Relaxed structures from a DFT study of the gas-phase oxidative addition Ru(CO)4 + PH3 → RuH(PH2)(CO)4

They can include metastable forms and fragments. Learned potentials proposed many of the starting structures.

A free molecule (4 C, 3 H, 4 O, 1 P and 1 Ru atoms, singlet), relaxed in ωB97X-D3(BJ):
13
pbc="F F F"
Ru -0.289 0.261 -0.026
C 1.484 0.963 0.33
O 2.517 1.354 0.597
C 0.118 -0.4 -1.848
O 0.371 -0.813 -2.876
C -1.984 -0.686 0.176
O -2.949 -1.252 0.363
C -1.097 1.968 -0.492
O -1.558 2.98 -0.728
H -0.537 0.64 1.536
P 0.676 -1.799 0.918
H 1.444 -1.253 1.977
H 1.806 -1.961 0.071

The reactants' complex (4 C, 3 H, 4 O, 1 P and 1 Ru atoms, singlet), relaxed in ωB97X-D3(BJ):
13
pbc="F F F"
Ru -0.056 -0.505 0.154
C 0.769 -0.989 1.834
O 1.244 -1.305 2.827
C 1.567 -0.99 -0.787
O 2.525 -1.258 -1.346
C -1.08 -1.659 -1.012
O -1.684 -2.367 -1.68
C -1.679 -0.008 1.091
O -2.63 0.31 1.633
P 0.206 1.687 -0.529
H 1.362 2.418 -0.181
H -0.742 2.64 -0.105
H 0.199 2.025 -1.899
